Calculated properties

We ran r²SCAN on cubic BaFeO3 in Pm-3m and found that its E_form is -2.20 eV per atom.
We ran GGA-PBE on La2ScIn in Fm-3m and found that its ρ_calc is 5.91 g/cm³, its cohesive energy is 3.90 eV per atom and its electronic DOS g(E_F) is 1.65 per eV per atom.
We ran r2SCAN+rVV10 on PbThTe3 in Pnma and found that its ΔE vs. competing phases is 14 meV atom⁻¹.
When PbVO3Cl in C2/m is calculated with r2SCAN+rVV10, the ρ_calc is 5.85 g/cm³, the ΔE vs. competing phases is 51 meV atom⁻¹ and the cohesive energy is 5.07 eV per atom.
We ran r²SCAN on Ti₃Ge₂N₄ in P6₃/mmc and found that its volume is 11.3 Å3/atom.
When La₃Co₄Ge₂Si₂ in Immm is calculated with r²SCAN, the ρ_calc is 6.80 g/cm³, the ΔE vs. competing phases is 84 meV atom⁻¹, the cohesive energy is 4.90 eV per atom and the electronic DOS g(E_F) is 0.58 per eV per atom.
When ThIrGe₃ in Cmmm is calculated with r2SCAN+rVV10, the E_form is -0.64 eV per atom.
We ran RPBE on the +1% strained Ir₃Sn/Ir(111) surface at 150 °C and found that its E_exch with layer 2 (minimum) is 1.68 eV and its adsorption energy per adsorbed CO is -1.45 eV.
When TlPbPO₄ in Pnma is calculated with vdW-DF3-opt2, the volume is 15.7 Å3/atom.
When perovskite barium zirconium trisulfide in Pnma is calculated with r2SCAN+rVV10, the ρ_calc is 4.43 g/cm³ and the cohesive energy is 5.65 eV per atom.
We ran r²SCAN on the (111) surface of CaLuAu2 in Fm-3m and found that its E_surf is 0.93 J m-2.
We ran r2SCAN on GaAs grown at 800 °C (anion share 0.45) with Be at a doping level of 10^18.8 cm⁻³ (remark: an upper limit) and found that its compensating charge density (log10 of the value in cm⁻³) is 12.